DFT results

Q: What does DFT-r2SCAN give for Si (111) covered by SrSi, with segregated Sn?
A: The interface energy is 0.35 J/m².

Q: What does r2SCAN with HSE06 band edges give for Pt3Al on a-SiO2 (remark: a learned potential made the glass; doubtful)?
A: The hole barrier is 4.389 eV.

Task: estimate the DFT-r2SCAN result for Mg in place of Ge or Si at the interface of Ge on Si0.25Ge0.75(001) (1.59×10¹⁴ per cm²) (remark: the alloy is an ordered stand-in).
Answer: segregation energy (from the interior of Si0.25Ge0.75) -0.21 eV, segregation energy (from the interior of Ge) 0.02 eV and partition energy (inside Ge less inside Si0.25Ge0.75) -0.23 eV

Q: What does r2SCAN+rVV10 with HSE06 band edges give for P63mc ZnO(10-10) on P21/c TaON(100)?
A: The valence offset (film less substrate) is 0.47 eV and the conduction offset (film less substrate) is -0.09 eV.

Q: What does r2SCAN+rVV10 give for tetragonal WB (001)/monoclinic AlNbO4 (110) (remark: this method failed a lab check: work of separation)?
A: The work of separation is 1.24 J/m².

Q: What does r2SCAN+rVV10 give for NiAl (110) on BaF2 (111)?
A: The spacing is 2.28 Å.

Q: What does DFT-r2SCAN give for Si (001) covered by Nb5Si3, with segregated In?
A: The interface energy is 1.54 J/m².

Task: estimate the r2SCAN+rVV10 result for V(110) on Al-ended V2AlC(0001) (211 MAX structure).
Answer: work of separation 4.50 J/m², work of adhesion (at most twice the metal's surface energy) 4.50 J/m², contact angle 57 degrees and spacing 2.23 Å

Task: estimate the DFT-HSE06 result for Ga in place of Si at the interface of NiSi2(111) on Si(111), type B (1.95×10¹⁴ per cm²) (remark: an idealized interface; the same calculation in r2SCAN failed its lab check).
Answer: segregation energy (from the interior of Si) -0.92 eV, segregation energy (from the interior of NiSi2) 0.52 eV, partition energy (inside NiSi2 less inside Si) -1.44 eV and shift of the electron barrier (doped less clean) 0.12 eV

Q: What does r2SCAN+rVV10 give for Pm-3m LaZn(100) on Cmcm Ta3N5(110) (remark: this method failed a lab check: work of separation)?
A: The work of separation is 2.28 J/m².

Task: estimate the a dielectric-dependent hybrid with spin–orbit coupling result for β-AlGaO3/β-Ga2O3 on β-Al0.5Ga1.5O3(−201) (remark: this method failed a lab check: barrier for holes).
Answer: hole barrier from the first layer into the second -0.196 eV

Task: estimate the r2SCAN+rVV10 with HSE06 band edges result for WSSe monolayer (S side down) supported on ZrSiTe (remark: this method failed a lab check: a barrier's change between two contacts, against spectra).
Answer: electron barrier 0.934 eV and hole barrier 0.996 eV

Task: estimate the r2SCAN+rVV10 with HSE06 band edges result for a tetragonal MgSiAs2 (001)/tetragonal ZnSnAs2 (100) heterostructure (remark: not checked against measurements).
Answer: valence offset (film less substrate) -0.48 eV and conduction offset (film less substrate) 0.64 eV

Q: What does a dielectric-dependent hybrid with spin–orbit coupling give for the SrZrO3/BiYO3 interface (substrate: SrZrO3(001))?
A: The hole barrier from the first layer into the second is -1.460 eV, the calculated first layer's gap is 5.925 eV and the calculated second layer's gap is 3.593 eV.

Q: What does r2SCAN+rVV10 give for Im-3m Cs(110) on P4/nmm LaCuOSe(100)?
A: The shortest distance across is 2.96 Å and the interface dipole is -0.20 eV.

Task: estimate the DFT-r2SCAN result for SiGe (001) covered by ScGa2.
Answer: interface energy 0.57 J/m²